{"compound": "CrP2(100) surface", "space_group": "C2/m, monoclinic", "system": "slab thickness = 14.1 Å", "method": "PBEsol", "WF [eV]": 4.63}
{"compound": "CsK2Au2", "system": "(100) film, about 10 Å thick (on the ordered crystal's own axes)", "method": "HSE06", "remark": "doubtful: this k-mesh is coarse for a metal", "WF [eV]": 2.16}
{"compound": "CaLa2Pd", "system": "thin (100)-oriented layer, ca. 11 Å thick, in the ordered crystal's own setting, outermost Ca sites occupied by Ba", "method": "HSE12s", "WF [eV]": 2.48}
{"compound": "TaWCo4", "space_group": "P63mc", "system": "(10-10) surface, 12.1 Å film", "method": "r2SCAN+rVV10", "WF [eV]": 4.50}
{"compound": "ZrAuGa(11-20) surface", "space_group": "P-6m2, hexagonal", "system": "slab thickness = 8.7 Å", "method": "LDA", "WF [eV]": 4.67}
{"compound": "tetragonal CePdAl3(100) surface", "system": "slab thickness = 10.6 Å", "method": "MS-PBEl", "WF [eV]": 3.96}
{"compound": "BaLa3(110) surface", "space_group": "P4/mmm, tetragonal", "system": "slab thickness = 13.1 Å", "method": "PBEsol", "WF [eV]": 2.68}
{"compound": "V2Mo2Al3(0001) surface", "space_group": "R-3m, rhombohedral", "system": "slab thickness = 6.1 Å", "method": "PBEsol+SOC", "WF [eV]": 4.36}
{"compound": "In2Sb2Se3Te3", "space_group": "P1, triclinic", "system": "two-dimensional (2D) nanosheet, 1-layer slab", "method": "TM", "remark": "doubtful", "WF [eV]": 5.30}
{"compound": "KAgF5", "space_group": "C2/m", "system": "(100) surface, 12.7 Å film", "method": "HSE06", "WF [eV]": 9.27}
{"compound": "Ni3AgSn2Bi(010) surface", "space_group": "Cm, monoclinic", "system": "slab thickness = 10.4 Å", "method": "HSE06", "WF [eV]": 4.46}
{"compound": "CoTeI", "space_group": "Pmmn, orthorhombic", "system": "two-dimensional (2D) nanosheet, 1-layer slab", "method": "LDA", "WF [eV]": 5.22}
{"compound": "Co4NiIn5(110) surface", "space_group": "P4/mmm, tetragonal", "system": "slab thickness = 8.7 Å", "method": "HSE06", "remark": "doubtful", "WF [eV]": 4.13}
{"compound": "MgGa2Te4", "space_group": "R-3m, rhombohedral", "system": "two-dimensional (2D) nanosheet, 2 monolayers", "method": "LDA", "remark": "doubtful", "WF [eV]": 4.47}
{"compound": "LaPdGe2Si", "system": "(100) film, about 11 Å thick (on the ordered crystal's own axes), with Y for the outermost La", "method": "r2SCAN", "WF [eV]": 4.22}
{"compound": "IrSn4(100) surface", "space_group": "P4/nbm, tetragonal", "system": "slab thickness = 6.3 Å", "method": "HSE06", "WF [eV]": 4.24}
{"compound": "UCuGa(11-20) surface", "space_group": "P63/mmc, hexagonal", "system": "slab thickness = 6.9 Å", "method": "PBEsol", "WF [eV]": 3.90}
{"compound": "LaCo2B2", "space_group": "I4/mmm", "system": "(100) surface, 7.1 Å film", "method": "r2SCAN", "WF [eV]": 3.87}
{"compound": "SrYSb", "space_group": "I4/mmm", "system": "(001) surface, 8.6 Å film", "method": "PBEsol", "WF [eV]": 2.10}
{"compound": "MoCo2(001) surface", "space_group": "Cmcm, orthorhombic", "system": "slab thickness = 10.2 Å", "method": "WC", "WF [eV]": 4.67}
{"compound": "TaMoN2(11-20) surface", "space_group": "P-6m2, hexagonal", "system": "slab thickness = 4.3 Å", "method": "r2SCAN+SOC", "WF [eV]": 3.79}
{"compound": "Sc5ZrAu4(110) surface", "space_group": "P4/mmm, tetragonal", "system": "slab thickness = 9.3 Å", "method": "HSE06", "WF [eV]": 3.57}
{"compound": "IrPt(001) surface", "space_group": "I41/amd, tetragonal", "system": "slab thickness = 7.8 Å", "method": "HSE06", "WF [eV]": 5.74}
{"compound": "TaMo2S6", "system": "neutral missing Mo atom (site 1 of 2) in a sheet, cell size N_atoms = 27", "method": "HISS", "WF [eV]": 6.38}